clean α-Al2O3(0001) surface, reaction CCTBA → CO* + C11H10Co2O5* (dissociative adsorption), 1.37 nm² cell; r2SCAN+rVV10; d(Co–O) at the TS (bond formed) 2.52 Å; d(C–Al) at the TS (bond formed) 2.11 Å; transition-state interatomic distance of the Co–C bond broken in the reaction 3.12 Å; lower bound on the TS imaginary frequency 39 cm⁻¹